[r2SCAN + T-matrix and Boltzmann transport] cubic BN in F-43m, No. 216, tungsten-for-boron substitution (W_B), charge state +1, 2 unpaired electrons, free-carrier scattering neglected, defect concentration 1 × 10²⁰ cm⁻³ (remark: this method missed its lab check on dopants that give free carriers; the defect's scattering is probably a little low; leaves out scattering by the defect's spin or reorientation): decrease in the lattice contribution to the thermal conductivity at 300 K = 66 %, defect contribution to the thermal resistivity at 300 K = 2.4 m K/kW
[HSE06 ΔSCF on r2SCAN geometries] m-ZrO2, germanium–carbon complex (Ge_Zr–C_O), charge +2, on the O site with 3 Zr at 2.05 to 2.16 Å, atom: Ge with 3 O at 1.90 to 2.27 Å and 1 C at 1.94 Å, part of the defect (remark: such values missed their lab check): Ge 2p binding energy minus that of germanium substituting for zirconium in charge state 0 = -0.86 eV